film of P4₁2₁2 tellurium dioxide (110) on Fm3̄m strontium chloride (110) by r2SCAN+rVV10 => work of separation 0.41 J/m², shortest distance across 2.36 Å
film of I4/mmm Mn₂Au(103) on Pnma platinum silicide (101) by r2SCAN+rVV10 => work of separation 3.09 J/m², shortest distance across 2.53 Å, contact potential -0.74 eV
film of P4̄m2 CdZnTe₂(100) [zincblende (110)] on P4₂/nmc zirconia(100) by r2SCAN+rVV10 => work of separation 0.53 J/m², shortest distance across 2.30 Å, interface dipole 1.74 eV
I4/mmm RbAgO(110) on R-3m Bi2Se3(0001) by r2SCAN+rVV10 => work of separation 0.32 J/m², shortest distance across 3.21 Å, interface dipole -1.58 eV
film of P6₃/mmc SrIn₂P₂(0001) on R3̄c aluminum fluoride (011̄2) by r2SCAN+rVV10 => work of separation 0.82 J/m², shortest distance across 2.16 Å, interface dipole -1.75 eV
film of Fm3̄m palladium(100) on P4/nmm AgLaOS(102) by r2SCAN+rVV10 (remark: this method failed a lab check: work of separation) => work of separation 1.92 J/m²
film of Fd3̄m germanium(110) on I4̄2d copper aluminum diselenide (110) by r2SCAN+rVV10 => work of separation 1.52 J/m², shortest distance across 2.30 Å, interface dipole 0.08 eV
film of Im3̄m sodium(110) on P6₃/mmc Pm(0001) by r2SCAN+rVV10 => work of separation 0.99 J/m², shortest distance across 3.49 Å, contact potential -0.47 eV
film of Fm3̄m lanthanum(111) on Pm3̄m ScPt(110) by r2SCAN+rVV10 => work of separation 2.13 J/m², shortest distance across 2.88 Å, contact potential -0.31 eV
P4/nmm ThOSe(001) on F-43m TiCoSb(100) by r2SCAN+rVV10 => work of separation 2.17 J/m², shortest distance across 2.40 Å, interface dipole 1.01 eV
film of P4/mmm MnIr(112) on P2₁/c strontium pyroborate (001) by r2SCAN+rVV10 (remark: this method failed a lab check: work of separation) => work of separation 1.58 J/m²
film of F4̄3m indium arsenide (110) on F4̄3m aluminum antimonide (110) by r2SCAN+rVV10 => work of separation 1.51 J/m², shortest distance across 2.46 Å, interface dipole -0.07 eV
Pm-3m PrB6(111) on Fd-3m MgAl2O4(111) by r2SCAN+rVV10 (remark: this method failed a lab check: work of separation) => work of separation 2.37 J/m²
P63/mmc Ru(10-10) on Pmmn Cu3Al(021) by r2SCAN+rVV10 => work of separation 4.79 J/m², shortest distance across 2.61 Å, contact potential 0.16 eV
film of I4̄ Ti₃Ge(100) on Pm3̄m LuMg(100) by r2SCAN+rVV10 => work of separation 3.13 J/m², shortest distance across 2.81 Å, contact potential 0.19 eV
Fm-3m Ag(100) on Pnma PtGe(011) by r2SCAN+rVV10 => work of separation 1.83 J/m², shortest distance across 2.48 Å, contact potential -0.54 eV